HSE06+D3(BJ) predicts that ThOHCl (R3̄m) has a V/N of 16.1 A^3/atom.

DFT-PBEsol predicts that KAsF4 (C2) (+1.5% biaxial strain in the (001) plane, other dimensions held) has a strain energy per atom of 0.847 meV/atom and an average in-plane normal stress (+ tensile, − compressive) of 0.490 GPa.

r2SCAN+SOC gives Zr₂AgZn (P4/mmm) a V/N of 19.1 A^3/atom.

DD-r2SCANH predicts that ordered Zn₀.₂Cd₀.₈S₀.₄Se₀.₆ (R3m) (+2% biaxial strain in the (0001) plane) has a calculated bandgap of 1.96 eV.

DFT (LDA) gives ordered In₀.₅Ga₀.₅As (P4/nmm) (remark: doubtful: it includes the strain energy of another functional's geometry) an E_f of 0.00 eV per atom.

PBEsol+SOC predicts that MgAu2Sn (P4/mmm) (remark: doubtful) has a Fermi-surface average of vF of 10.87 10⁵ m/s.

SG4 predicts that Sr2CuAgAl4Si2 (C2) has a V/N of 19.5 A^3/atom.

DFT-PBEsol gives CaMg₃C₆ (Pm) an E_f of 0.12 eV per atom.

DFT-r2SCAN gives V₂In₂N (R3̄m) an E_f of -0.53 eV per atom.

r2SCAN+SOC gives ordered In₀.₂₅Ga₀.₇₅Sb (Pmm2) (remark: doubtful: it includes the strain energy of another functional's geometry) an E_f of -0.23 eV per atom.

AM05 gives Ca₂PtNiGe₂ (P4̄m2) a V/N of 19.7 A^3/atom.

PET-MAD-S 1.6 (machine-learned potential) gives Ca₄N₂HCl (R3̄m) (remark: without LO-TO splitting) a maximum zone-center phonon frequency (no LO-TO splitting) of 812 1/cm.

DFT (LDA) predicts that ZrIrLiAl (F-43m) has an E_f of -0.76 eV per atom.

r2SCAN+rVV10 gives Sr₂SnPbBr₈ (C2/m) an E_f of -1.84 eV per atom.

PET-OMAD-S+D3(BJ) (machine-learned potential) gives W3MoS4Te4 (P3m1) (-1% biaxial strain in the (0001) plane) a lowest Γ-point phonon frequency excluding acoustic modes (imaginary reported as negative) of 20.58 1/cm.

HSE12s gives BaAuH₃ (R3m) a V/N of 16.4 A^3/atom.